Calculated properties

We ran DFT (PBEsol) on a Ga atom occupying a Zr lattice site (site 1 of 2) in HfZr<sub>2</sub>GeO<sub>8</sub> (Pm, No. 6) (1 of 4 replaced) and found that its net spin moment of the cell is 1 μB and its largest spin moment on one atom is 0.258 μB.
When a neutral S vacancy (site 4 of 4) in TiMo3S8 (P-6m2) (36-atom cell, from the pure elements) is calculated with DFT-LDA (remark: doubtful: it includes the strain energy of another functional's geometry), the formation energy is 3.63 eV.
We ran DFT (PBEsol) on the (11-20) face of TaVN<sub>2</sub> (P-6m2, No. 187) (8.5 Å slab) (remark: doubtful) and found that its largest spin moment on one atom is 0.650 μB.
When the (10-10) face of Re<sub>3</sub>Co (P6<sub>3</sub>/mmc, No. 194) (4.6 Å slab) is calculated with DFT (PBE), the density of states within about 0.2 eV of the Fermi level is 1.097 states/eV per atom.
In the lab, MoO3 (Pnma) shows an ionisation energy of 9.5 eV. We ran r²SCAN+rVV10 on a sheet of MoO3-II (P21/m) (3 layers) and found that its ionization potential is 8.86 eV.
We ran DFT (r2SCAN) on an Al atom occupying an In lattice site (site 4 of 4) in ordered InP<sub>0.75</sub>As<sub>0.25</sub> (R3m, No. 160) (1 of 16 replaced) and found that its lattice constant a is 4.191 Å, its lattice constant c is 41.07 Å, its mean distance from the doped site to its 4 nearest neighbours is 2.422 Å and its change in volume per atom is -1.444 %.
We ran PBE+D3(BJ) on a neutral Sb-on-Te antisite defect (site 4 of 6) in BiSb<sub>3</sub>Te<sub>6</sub> (P1, No. 1) (30-atom simulation cell) and found that its mean outward shift of the defect site's first shell of neighbours is -0.128 Å and its largest shift of a host atom is 0.163 Å.
When ordered NbAs<sub>0.5</sub>P<sub>0.5</sub> (Imm2, No. 44) is calculated with DFT (PBE), the density of states within about 0.2 eV of the Fermi level is 0.168 states/eV per atom.